DFT results

cubic Ra2PuAmO6 (No. 225); r²SCAN shifted to the HSE06 gap; 589 nm absorption coefficient due to k-conserving transitions: 49 per μm